First-principles data

Compound & Symmetry & Method & Cell volume per atom [Å^3/atom] \\
\hline
Al3InP4 & P-43m & PBEsol & 22 \\
δ′-Al$_3$Li & Pm$\bar{3}$m, no. 221 & LDA & 16 \\